Task: estimate the RPBE on r²SCAN geometries result for molybdenum diffusion by exchange with a vacancy in Al1 Os1 [Pm-3m] (Mo substituting for Os together with an Os vacancy as the initial state, whose lowest-energy solute-vacancy complex places Mo on an Al site) (remark: the same calculation in r2SCAN missed its lab check; an upper bound).
Answer: activation energy of diffusion at a fixed vacancy concentration 2.53 eV

Q: What does r²SCAN with half a core hole give for an O atom (neighbours Ga at 1.79 Å (which has 4 O), Ga at 1.84 Å (4 O), In at 2.23 Å (6 O)) in amorphous InGaZnO4 (cooled at 3 K/ps) (defect-free, quenched sample 5, 1 eV broadening, energy scale calibrated to ZnO's measured peak) (remark: such values missed their lab check; a learned potential made the glass)?
A: The O K-edge onset energy (σ = 0.25 Mb) is 532.17 eV, the center of gravity of the O K-edge absorption from 528 to 548 eV is 539.26 eV, the O K-edge XAS peak position (1st of 3 peaks) is 534.1 eV, the O K-edge absorption peak energy (2nd of 3 peaks) is 538.9 eV and the hν at O K-edge XAS peak 3 of 3 is 545.7 eV.

Task: estimate the CCSD(T)//ωB97X-D3(BJ) result for the gas-phase dissociative electron attachment e⁻ + BMe3(NMe3) → BMe2(NMe3) + CH3⁻ (remark: not checked against measurements).
Answer: thermochemical threshold at 0 K 3.99 eV

Q: What does PBEsol on r²SCAN+rVV10 geometries give for a shorted capacitor of wurtzite AlN (0001) between IrAl(110) electrodes (8 cation planes thick, CsCl-type IrAl strained to fit the film, abrupt single-domain model, polarized from bottom to top, with one N vacancy in the outermost layer at the top interface, one per 83 Å², neutral cell) (remark: not checked against measurements; the electrode is strained by up to 5.8%)?
A: The uncorrected energy cost of creating a vacancy, taking N2 at 0 K as the reference state is 2.91 eV.